r²SCAN predicts that Rb₃CoAg₂H₉ (R3̄m, #166) has an imaginary part of the interband dielectric function at 0.5 eV of 10, an imaginary part of the interband dielectric function at 0.75 eV of 8.0, an imaginary part of the interband dielectric function at 1 eV of 3.1, an imaginary part of the interband dielectric function at 1.25 eV of 2.2, an imaginary part of the interband dielectric function at 1.5 eV of 0.86 and an imaginary part of the interband dielectric function at 2 eV of 1.9.
r²SCAN+rVV10 gives Cs₂RbHg₂Br₇ (I4/mmm, #139) an in-plane electron effective mass m*ab of 0.25 mₑ and a me* along c of 1.1 mₑ.